Computed values

When tetragonal calcium lead tin telluride CaPb2SnTe4 (P4/mmm, tetragonal) (+2.4% biaxial strain in the (001) plane) is calculated with r2SCAN, the strain along the (001) plane normal is -0.353 %.

When triclinic Tc2As3P5 (P1, triclinic) (on the lattice of Mn2As3P5) is calculated with PBEsol, the lowest ω_opt(Γ) (< 0 if imaginary) is 111.5 cm^-1.

When tetragonal Ta2Mn intermetallic (I4/mcm, tetragonal) is calculated with r2SCAN, the V/N is 16 Å³ per atom.

We ran WC on tetragonal LiLa2AgO2Se2 (P-4m2, tetragonal) and found that its m_h* (harmonic average over directions) is 0.513 m_0.

We ran PBEsol on Zr4CoPd (P4/mmm) (remark: without LO-TO splitting) and found that its maximum zone-center phonon frequency (no LO-TO splitting) is 224 cm^-1.

When trigonal cadmium mercury zinc sulfide Cd3Hg2Zn3S8 (P3m1, trigonal) is calculated with PBEsol (remark: doubtful), the direction-averaged optical dielectric constant is 7.415 and the long-wavelength refractive index n_∞ averaged over polarisation directions is 2.723.

When orthorhombic TiWCoCu intermetallic (Pmmm, orthorhombic) (+2% uniaxial strain along [001], other dimensions held) is calculated with PBEsol, the lowest ω_opt(Γ) (< 0 if imaginary) is 132.1 cm^-1.

When trigonal barium yttrium sulfide Ba2YS3 (P-3m1, trigonal) is calculated with PBEsol, the formation energy is -2.1 eV/atom.

We ran HSE06 on Mg2La2Pd (I4/mmm) (+3% biaxial strain in the (001) plane) and found that its V/N is 28 Å³ per atom.

We ran DSH on rhombohedral tetraaluminium tricarbide (R-3m, rhombohedral) (-1.5% uniaxial strain along [1-100]) and found that its computed lowest direct bandgap is 3.050 eV.

We ran r2SCAN on rhombohedral In7PAs4Sb2 (R3m, rhombohedral) (remark: without LO-TO splitting) and found that its maximum zone-center phonon frequency (no LO-TO splitting) is 306 cm^-1.

When WSn2S2Se4 (P3m1) is calculated with r2SCAN+rVV10, the stiffness matrix element C33 is 34.01 GPa, the stiffness matrix element C44 is 10.31 GPa and the Poisson's ratio (Voigt–Reuss–Hill average) is 0.242.

When monoclinic Pt6SiGe3 (C2/m, monoclinic) (+0.8% uniaxial strain along [100]) is calculated with PBEsol, the lowest ω_opt(Γ) (< 0 if imaginary) is 52.52 cm^-1.

We ran r2SCAN+SOC on monoclinic TaNb2Mo3 intermetallic (P2/m, monoclinic) and found that its DOS near E_F (about ±0.4 eV) is 0.718 states/eV per atom.

When tetragonal TiNbRuAl5 intermetallic (P4/mmm, tetragonal) is calculated with PBEsol, the stiffness matrix element C33 is 213.4 GPa, the stiffness matrix element C44 is 88.33 GPa, the Poisson's ratio (Voigt–Reuss–Hill average) is 0.290, the longitudinal acoustic velocity (polycrystalline average) is 6.732 km s⁻¹, the transverse acoustic velocity v_T in polycrystalline form is 3.662 km s⁻¹ and the Debye temperature from elastic constants is 491.4 K.

We ran HSE06 on Mo2Al (Fmmm) (remark: doubtful: it includes the strain energy of another functional's geometry) and found that its formation energy is -0.1 eV/atom.

We ran PET-OMat-S (machine-learned potential) on tetragonal Ca2AgCd intermetallic (P4/mmm, tetragonal) and found that its Hill shear modulus is 16.87 GPa, its E_Hill is 43.19 GPa, its stiffness matrix element C11 is 57.13 GPa, its stiffness matrix element C12 is 16.12 GPa, its stiffness matrix element C13 is 24.64 GPa and its stiffness matrix element C33 is 48.92 GPa.

We ran PBEsol on ZrTi (P-3m1) (2 + 2 superlattice) and found that its ρ_ab (phonon-limited, 300 K) is 79.22 uOhm cm, its phonon contribution to the c-axis resistivity at 300 K is 116.3 uOhm cm, its electron-phonon coupling constant λ is 0.743 and its electron mean free path at 300 K is 2.029 nm.

We ran r2SCAN on rhombohedral Cd7Se6Te (R3m, rhombohedral) and found that its m_e* is 0.09 m_0.

We ran PBEsol on tetragonal Ag4Sc intermetallic (I4/m, tetragonal) and found that its computed E_gap is 0.0 eV.

We ran PBEsol on orthorhombic V2Pd intermetallic (Fmmm, orthorhombic) (remark: without LO-TO splitting) and found that its maximum zone-center phonon frequency (no LO-TO splitting) is 308 cm^-1.

We ran PBEsol on tetragonal Eu3Zn2Ga intermetallic (P4/mmm, tetragonal) and found that its DOS near E_F (about ±0.4 eV) is 2.796 states/eV per atom, its spin polarization ratio near the Fermi energy is 79.43 %, its ω_max(Γ) of the simulation cell is 130.3 cm^-1 and its max. atomic spin moment m_s is 6.806 μB.

When cubic lead zinc sulfide PbZn3S4 (P-43m, cubic) is calculated with r2SCAN+rVV10+SOC, the formation energy is -0.7 eV/atom.

We ran r2SCAN on cubic tin germanide Sn3Ge5 (P-43m, cubic) and found that its DOS near E_F (about ±0.4 eV) is 0.057 states/eV per atom, its ω_max(Γ) of the simulation cell is 249.1 cm^-1 and its ΔE_mix vs. Fd-3m Ge and Fd-3m Sn is 45.68 meV atom⁻¹.